Compound & Symmetry & System & Functional & Remark & Result \\
\hline
hexagonal Hf$_4$MgC$_2$As & P-6m2, #187 & - & DFT-PBEsol & - & formation energy -0.77 eV/atom \\
In3Al3As2Sb4 & P3m1 & - & DFT-PBEsol & - & lowest optical phonon at the zone centre (negative if imaginary) 23.30 cm⁻¹ \\
monoclinic GeTiO$_4$ & C2, #5 & on the lattice of GeSiO4 & DFT-PBEsol & - & electron effective mass 1.72 m_e \\
Hf3Ti2Se7Te3 & P3m1 & - & hybrid DFT (HSE06) & - & calculated band gap 0.00 eV \\
cubic silver tantalate (AgTaO$_3$) & Pm-3m, #221 & on the lattice of KTaO3 & DFT-PBEsol & - & hole mass (harmonic mean over directions) 1.635 m_e; shear modulus (Hill average) 87.33 GPa; Young's modulus (Hill average) 228.2 GPa; elastic constant C11 405.5 GPa; elastic constant C12 92.70 GPa \\
C2As2F12N2Te4 & P21/c & at 4 GPa & HISS & doubtful & hole mass (harmonic mean over directions) 2.105 m_e \\
orthorhombic PdAg$_2$Se & Cmcm, #63 & - & DFT-PBEsol & - & formation energy -0.11 eV/atom \\
monoclinic C$_5$H$_5$FIN & P2$_1$/m, #11 & - & PET-MAD-S 1.6+D3(BJ) (machine-learned potential) & doubtful: it relaxed to a cell whose proportions differ from the given one's by over 8% & shear modulus (Hill average) 2.69 GPa; Young's modulus (Hill average) 7.37 GPa; Poisson's ratio (Hill average) 0.372 \\
monoclinic ordered Cs$_2$Mg$_{0.5}$Cd$_{0.5}$Sn & Cm, #8 & - & PET-OMAD-S (machine-learned potential) & - & bulk modulus 11 GPa \\
trigonal CuScSe$_2$ & P3m1, #156 & - & DFT (r2SCAN) & - & elastic constant C13 48.96 GPa; elastic constant C33 120.7 GPa; elastic constant C44 26.04 GPa; Poisson's ratio (Hill average) 0.315; longitudinal speed of sound in a polycrystal 4.720 km/s; transverse speed of sound in a polycrystal 2.454 km/s \\
Rb2LiAsF6 & Fm-3m & - & DFT (r2SCAN) & - & volume 14.6 Å³/atom \\
CdH12TeO9 & R3 & - & DFT-PBEsol & doubtful & hole mass (harmonic mean over directions) 4.824 m_e \\